{"formula": "AgCrOF4", "sg": "P4/n, no. 85", "xc": "HSE06", "calculated E_gap [eV]": 3.42}
{"formula": "ScRuNOF6", "sg": "Aea2, no. 41", "xc": "HSE06", "calculated E_gap [eV]": 3.12}